Simulation summary

When the magnesium manganese oxide Mg3MnO4 (R-3m) is calculated with r²SCAN+U, the net magnetic moment μ is 0.00 μB/atom.
We ran DFT-r2SCAN on Re3OsCu (P-3m1) and found that its net magnetic moment μ is 0.00 μB/atom.
We ran DFT-r2SCAN on the Ni-Cu-Zn compound NiCu2Zn (I4/mmm) and found that its net magnetic moment μ is 0.00 μB/atom.
We ran revTPSS on the V-Mo-Tc compound V3Mo2Tc3 (Pmmm) and found that its net magnetic moment μ is 0.00 μB/atom.
When CsCu3SeS2 (P42/mmc) is calculated with DFT-r2SCAN, the net magnetic moment μ is 0.00 μB/atom.
When the potassium lithium arsenide KLi2As (Pmmn) is calculated with DFT-r2SCAN, the net magnetic moment μ is 0.00 μB/atom.
We ran DFT-r2SCAN on AlTi2O4N (Cmcm) and found that its net magnetic moment μ is 0.00 μB/atom.
We ran r²SCANh on CaCdTi2O6 (Pm) and found that its net magnetic moment μ is 0.00 μB/atom.
When MgSi9C9 (P3m1) is calculated with DFT-PBEsol, the net magnetic moment μ is 0.00 μB/atom.
We ran r²SCAN+rVV10 on the silver cadmium aluminum selenide AgCd2AlSe4 (I-42m) and found that its net magnetic moment μ is 0.00 μB/atom.
When the V-Cu-Ag-Be compound VCu5AgBe3 (P4mm) is calculated with DFT-r2SCAN, the net magnetic moment μ is 0.00 μB/atom.
We ran r²SCAN+rVV10 on the potassium strontium phosphide KSrP (P4/nmm) and found that its net magnetic moment μ is 0.00 μB/atom.